Calculated properties

rev-vdW-DF2 gives Ni(iPr-amd)2 adsorbed on Al/Ni-terminated NiAl(110) precovered with 8.5 H per nm² (1.64 nm² cell, iPr-amd: N,N'-diisopropylacetamidinate) (remark: this method missed its lab check on clean surfaces; it binds differently on the clean surface) a change in adsorbate binding energy from the clean surface (positive = weakened, negative = strengthened) of 0.97 eV.

r2SCAN-D4//ωB97X-D3(BJ) predicts that the gas-phase dissociative ionization e⁻ + MoO2ClI → MoO2Cl⁺ + I + 2 e⁻ (remark: not checked against measurements) has an E<sub>th</sub> (thermochemical, 0 K) of 12.25 eV.